First-principles data

indium gallium zinc oxide [R3m], Cr<sub>Ga</sub> defect by DD-RSH-CAM (remark: this method missed its lab check on levels) => free-to-bound emission linewidth at 300 K (electron capture in charge state +1) 0.90 eV
diamond cubic Si [Fd-3m], Pd on Si's site, net spin 1 μB at charge +1 and 0 μB at charge 0 by HSE06 + one-dimensional multiphonon theory (remark: the spin is unsure; the carrier changes its orbital on the way; from an extrapolated curve; such values missed their lab check badly, and real capture can be far faster) => direct nonradiative multiphonon hole capture cross section at T = 300 K, initial charge state 0 3.3e-15 cm², direct nonradiative multiphonon hole capture cross section at T = 150 K, initial charge state 0 1.7e-15 cm², direct nonradiative multiphonon hole capture cross section at T = 450 K, initial charge state 0 4.2e-15 cm², direct multiphonon hole capture coefficient at 300 K for the defect in charge state 0 5.2e-08 cm³/s, local Arrhenius activation energy of the cross-section for capturing a hole at charge 0, near 300 K 0.02 eV